formula & space group & functional & formation energy [eV atom⁻¹] \\
\hline
K2TeCl4I2 & I4/m & hybrid DFT (HSE06) & -1.15 \\